DFT results

## (100)-oriented CdZn$_4$SSe$_4$ surface (#119), 4.0 Å film
HSE12 results
electron affinity: 3.03 eV

## (100)-oriented PdTl$_2$Br$_2$Cl$_4$ surface (#139), 10.4 Å film
LDA results
electron affinity: 6.19 eV

## (110)-oriented aluminium monoxycarbide surface (#122), 4.7 Å film
HSEsol results
electron affinity: 4.04 eV

## (010)-oriented double perovskite Sr$_2$LuBiO$_6$ surface, 8.9 Å film
HSE12s+SOC results
electron affinity: 4.09 eV

## Bi2In3SbTe9 (Cm), sheet, 2 layers
HISS+SOC results
remark: doubtful
electron affinity: 5.01 eV

## Hg2SiTe4 (I-42m), (101) surface, 16.7 Å film
r²SCAN results
electron affinity: 4.15 eV

## (100)-oriented Be$_2$Zn$_3$SSe$_4$ surface (#119), 3.8 Å film
GGA-PBEsol results
electron affinity: 2.92 eV

## (010)-oriented CuBiO$_2$ surface (#12), 7.2 Å film
GGA-PBEsol results
electron affinity: 3.21 eV